Q: What does transition-state theory on optB88-vdW//r2SCAN+rVV10 (no better than guessing on published processes) give for the initial uptake of tricarbonyl(trimethylenemethane)ruthenium after the inhibitor 3-hexyne (100 Pa; a full layer wherever it stays) on bare Ru(0001) versus amorphous TiO2 with 4.1 OH per nm² (precursor at 10 Pa) (remark: r2SCAN+rVV10 missed its lab check on sticking probabilities; first steps on ideal surfaces, not a film's selectivity; one patch of a glass that a learned potential made; this approach missed its lab check on selectivity; uptake on Ru(0001) is rough; uptake on TiO2 is rough)?
A: The log10 of the uptake rate on Ru(0001) over that on TiO2 (150 °C) is -15.1 and the log10 of the uptake rate on Ru(0001) over that on TiO2 (250 °C) is -12.0.